Simulation summary

Calculations on lead sulfide (Pb3S4) (Pbam, #55) with r²SCAN-L yield a formation energy of -0.47 eV per atom. Calculations on yttrium zinc germanide (YZn2Ge) (P4/mmm, #123) with r²SCAN+rVV10 (remark: doubtful: it includes the strain energy of another functional's geometry) yield a formation energy of -0.44 eV per atom. Calculations on Ge2 S5 Y2 (P-3m1, #164) with BEEF-vdW yield a formation energy of -1.27 eV per atom. With MS-B86bl, we obtain for titanium vanadium aluminum nitride (TiVAlN) (P-6m2, #187) a formation energy of -0.92 eV per atom. With DFT (PBEsol), we obtain for Mg3RuNi2In3 (P-62m) a formation energy of -0.03 eV per atom. Calculations on YCoAl5 intermetallic (P4/mmm, #123) with DFT (PBEsol) yield a formation energy of -0.48 eV per atom. With DFT-LDA, we obtain for LiPbSb (F-43m) a formation energy of -0.16 eV per atom. Calculations on HfTiAg intermetallic (P4/nmm, #129) with MS2 (remark: doubtful: it includes the strain energy of another functional's geometry) yield a formation energy of -0.06 eV per atom. With MS2, we obtain for barium copper silver germanide (Ba2CuAgGe6) (Amm2, #38) (remark: doubtful: it includes the strain energy of another functional's geometry) a formation energy of -0.39 eV per atom. With LAK, we obtain for scandium bismuth sulfide (ScBiS2) (C2/c, #15) (remark: doubtful: it includes the strain energy of another functional's geometry) a formation energy of -1.44 eV per atom. With DFT (r2SCAN), we obtain for Sc2SbSe (P4/mmm) a formation energy of -1.46 eV per atom. With r²SCAN+rVV10, we obtain for ordered Ba0.5Sr0.5Cu2 (Immm, #71) a formation energy of 0.01 eV per atom. With SCAN, we obtain for changchengite (IrBiS) a formation energy of -0.30 eV per atom. Calculations on CGe2Si2 (Imm2) with hybrid DFT (HSE06) yield a formation energy of 0.39 eV per atom. Calculations on indium(III) telluride (P21/m, #11) with DFT (r2SCAN) yield a formation energy of -0.42 eV per atom. In the lab, In2Te3 (F-43m) shows a formation enthalpy of -191.7 kJ/mol. With PET-OMat-S (machine-learned potential), we obtain for Ru5Pb3 intermetallic (Cmmm, #65) a formation energy of 0.62 eV per atom.